When individual V atom on a free-standing 1H-WS2 monolayer in which O occupies one S site of the upper S plane (at the transition state for passing through) is calculated with r2SCAN+rVV10, the minimum V–W distance is 2.26 Å and the deformation energy of the sheet is 6.36 eV.